[HSE06] Zr2InC MAX phase, r²SCAN geometry: average Fermi velocity = 7.52 ×10⁵ m/s
[PBEsol] Cu2Mo3Se4 [P-1], r²SCAN geometry, a < b < c setting: average Fermi velocity = 1.52 ×10⁵ m/s
[PBEsol] BaIrIn4 [Pmma], r²SCAN geometry, b < c < a setting: average Fermi velocity = 6.10 ×10⁵ m/s
[HSE06] YIrGe2 [Immm], r²SCAN geometry, a < b < c setting: average Fermi velocity = 6.44 ×10⁵ m/s
[r2SCAN] NaPt3B [P6/mmm], r²SCAN geometry: average Fermi velocity = 8.07 ×10⁵ m/s
[PBEsol] pyrite-type CuS2, r²SCAN geometry: average Fermi velocity = 5.03 ×10⁵ m/s
[HSE06] InP3 [R-3m], r2SCAN structure: average Fermi velocity = 6.03 ×10⁵ m/s
[HSE06] Ca2SnGe2 [P4/mbm], r²SCAN geometry: average Fermi velocity = 7.64 ×10⁵ m/s